r²SCAN+rVV10 predicts that a free-standing (100) film of 6 cation layers cut from polar orthorhombic (Pca21) HfO2 (polar axis c, in-plane lattice relaxed, with areas as cut, bare) (remark: not checked against measurements; the film left that phase as it relaxed, and what it became depends on the search) has a mean bond length of O bound to 2 cations (at the surface) of 1.97 Å, a mean Bader charge of O bound to 2 cations (at the surface) of -1.24 e, a mean bond length of O bound to 4 cations (at the surface) of 2.20 Å and a mean Bader charge of O bound to 4 cations (at the surface) of -1.36 e.